First-principles data

hafnium indium carbide MAX phase / LAK / density of states within about 0.2 eV of the Fermi energy 0.230 states/eV per atom